DFT results

| formula | space group | functional | remark | result |
|---|---|---|---|---|
| ordered CoPtGe0.5Si0.5 | P4mm, No. 99 | r2SCAN | - | computed band gap 0.00 eV |
| PtPd2Rh | P6_3/mmc, No. 194 | r2SCAN | metallic, and in good metals electrons carry most of the heat | bulk-to-shear modulus ratio 2.86; longitudinal sound velocity 4.65 km/s; sound velocity vT (shear mode) 2.27 km/s; average acoustic velocity 2.55 km/s; characteristic Debye temperature Θ 310 K; amorphous limit of the lattice thermal conductivity 0.85 W/m-K |
| NbCa3As3O | Pnma, No. 62 | r2SCAN shifted to the HSE06 gap | - | long-wavelength index of refraction 2.89; high-frequency dielectric constant ε∞ 8.33; refractive index at 589 nm 3.93; long-wavelength Δn 0.498; birefringence at 589 nm 1.370; E_onset (direct absorption, α = 1/μm) 1.87 eV |
| Ir2Sc | P6_3/mmc, No. 194 | r2SCAN | - | colour parameter L* 85; a* (CIELAB colour) 1; color parameter b* 2; C* 2 |